First-principles data

Crystal & Case & Theory & Remark & Result \\
\hline
ZnO:Lu (P63mc, [Lu] = 1.2×10²¹ cm⁻³, 2.78% of Zn sites) & periodic dopants in charge state q = 0, undoped lattice parameters from r2SCAN, w/o SOC & TASK on r2SCAN geometries & not checked against measurements & doped-to-undoped band velocity ratio at the Fermi surface, corrected for supercell band folding 1; fraction of spectral weight remaining in the unfolded band at the Fermi surface (FS) 98 %; site-projected band weight on Lu (Fermi surface) 1.3 %; replaced-atom character of the undoped band at the Fermi surface 1.2 % \\
β-Ga$_2$O$_3$ (C2/m) with 4.17% Sc occupancy of the Ga sublattice (N_Sc = 1.6×10²¹ cm⁻³) & r2SCAN cell dimensions of the dopant-free crystal, periodic neutral dopants on 6-coordinate sites with O ligands, local point group m, spin-orbit effects excluded & HSE06 on r2SCAN geometries & not checked against measurements & folding-corrected conduction band slope dE/dk relative to the undoped band's, at the energy one electron per dopant would fill up to 0.99; conduction-band unfolding weight at the nominal Fermi energy for one electron per impurity 97 %; relative Sc weight in conduction-band states at the one-electron-per-dopant filling level 0.5 %; host CB weight on the substitution site before doping (at E$_F$ for one electron per dopant) 2.1 % \\
In$_2$O$_3$ (cubic, Ia-3) with 6.25% Hf occupancy of the In sublattice (1.9×10²¹ cm⁻³) & ordered array of neutral impurities, 6 nearest-neighbor O, pure host's r2SCAN lattice, local symmetry 2, spin-orbit coupling neglected & HSE06 on r2SCAN geometries & not checked against measurements; another form is close in energy, and other methods may prefer it & doped-to-undoped band velocity ratio at the Fermi surface, corrected for supercell band folding 0.99; fraction of spectral weight remaining in the unfolded band at the Fermi surface (FS) 96 %; site-projected band weight on Hf (Fermi surface) 1.8 %; replaced-atom character of the undoped band at the Fermi surface 3.2 % \\
O-doped GaAs (F-43m, 3.4×10²⁰ cm⁻³, 1.56% of As sites substituted) & periodic dopants in charge state q = 0, undoped lattice parameters from r2SCAN, w/o SOC & TASK on r2SCAN geometries & not checked against measurements & folding-corrected conduction band slope dE/dk relative to the undoped band's, at the energy one electron per dopant would fill up to 0.72; conduction-band unfolding weight at the nominal Fermi energy for one electron per impurity 87 %; relative O weight in conduction-band states at the one-electron-per-dopant filling level 3.0 %; host CB weight on the substitution site before doping (at E$_F$ for one electron per dopant) 0.6 % \\
1.3×10²¹ cm⁻³ Sb-doped SiC (polytype 4H, P63mc, C-site dopant fraction 2.78%) & dopants: neutral and periodic, site: hexagonal, neighbors: 4 Si, lattice: undoped r2SCAN, site symmetry: 3m, SOC: off & LAK on r2SCAN geometries & not checked against measurements; another form is close in energy, and other methods may prefer it; the mass is rough, as the band is strongly mixed & doped-to-undoped band velocity ratio at the Fermi surface, corrected for supercell band folding 0.96 \\
β-Ga2O3 (C2/m) with B on 8.33% of the Ga sites (3.2×10²¹ cm⁻³) & periodic array of neutral dopants, site beside 4 O, at the undoped r2SCAN lattice, no spin-orbit coupling & TASK on r2SCAN geometries & not checked against measurements & folding-corrected conduction band slope dE/dk relative to the undoped band's, at the energy one electron per dopant would fill up to 0.97; conduction-band unfolding weight at the nominal Fermi energy for one electron per impurity 88 %; relative B weight in conduction-band states at the one-electron-per-dopant filling level 0.9 %; host CB weight on the substitution site before doping (at E$_F$ for one electron per dopant) 4.0 % \\
SnO$_2$ (P42/mnm) doped on the Sn site at an atomic ratio Si/(Si + Sn) = 3.12% (8.6×10²⁰ cm⁻³) & periodic dopants in charge state q = 0, undoped lattice parameters from r2SCAN, w/o SOC & LAK on r2SCAN geometries & not checked against measurements & folding-corrected conduction band slope dE/dk relative to the undoped band's, at the energy one electron per dopant would fill up to 1; conduction-band unfolding weight at the nominal Fermi energy for one electron per impurity 99 %; relative Si weight in conduction-band states at the one-electron-per-dopant filling level 0.7 %; host CB weight on the substitution site before doping (at E$_F$ for one electron per dopant) 1.8 % \\
SiGe (F-43m) with Sb on 0.926% of the Si sites (2.2×10²⁰ cm⁻³) & ordered alloy, periodic array of neutral dopants, at the undoped r2SCAN lattice, no spin-orbit coupling & TASK on r2SCAN geometries & not checked against measurements & doped-to-undoped band velocity ratio at the Fermi surface, corrected for supercell band folding 0.97; fraction of spectral weight remaining in the unfolded band at the Fermi surface (FS) 96 %; site-projected band weight on Sb (Fermi surface) 2.6 %; replaced-atom character of the undoped band at the Fermi surface 0.4 % \\
1.3×10²¹ cm⁻³ Ge-doped SiC (polytype 4H, P63mc, Si-site dopant fraction 2.78%) & dopants: neutral and periodic, site: hexagonal, neighbors: 4 C, lattice: undoped r2SCAN, site symmetry: 3m, SOC: off & TASK on r2SCAN geometries & not checked against measurements; another form is close in energy, and other methods may prefer it & folding-corrected conduction band slope dE/dk relative to the undoped band's, at the energy one electron per dopant would fill up to 0.99; conduction-band unfolding weight at the nominal Fermi energy for one electron per impurity 99 %; relative Ge weight in conduction-band states at the one-electron-per-dopant filling level 1.6 %; host CB weight on the substitution site before doping (at E$_F$ for one electron per dopant) 1.9 % \\
beryllium-doped P6₃mc GaN with 2.08% substitution on the gallium sublattice (9.2×10²⁰ dopant atoms/cm³) & periodic dopants in charge state q = 0, undoped lattice parameters from r2SCAN, w/o SOC & HSE06 on r2SCAN geometries & not checked against measurements & doped-to-undoped band velocity ratio at the Fermi surface, corrected for supercell band folding 1.05; fraction of spectral weight remaining in the unfolded band at the Fermi surface (FS) 94 %; site-projected band weight on Be (Fermi surface) 0.5 %; replaced-atom character of the undoped band at the Fermi surface 0.5 % \\
Si-doped InAs (F-43m, 5.6×10²⁰ cm⁻³, 3.12% of As sites substituted) & periodically arranged neutral impurities, cell dimensions from r2SCAN+rVV10 for the undoped crystal, no spin-orbit interaction & TASK on r2SCAN geometries & not checked against measurements & doped-to-undoped band velocity ratio at the Fermi surface, corrected for supercell band folding 1.01; fraction of spectral weight remaining in the unfolded band at the Fermi surface (FS) 90 %; site-projected band weight on Si (Fermi surface) 4.9 %; replaced-atom character of the undoped band at the Fermi surface 2.3 % \\
N-doped SiGe (F-43m, 8.7×10²⁰ cm⁻³, 3.7% of Si sites substituted) & ordered alloy, neutral dopants in a periodic supercell, undoped r2SCAN lattice parameters, without SOC & HSE06 on r2SCAN geometries & not checked against measurements & folding-corrected conduction band slope dE/dk relative to the undoped band's, at the energy one electron per dopant would fill up to 0.91; conduction-band unfolding weight at the nominal Fermi energy for one electron per impurity 60 %; relative N weight in conduction-band states at the one-electron-per-dopant filling level 11 %; host CB weight on the substitution site before doping (at E$_F$ for one electron per dopant) 1.7 % \\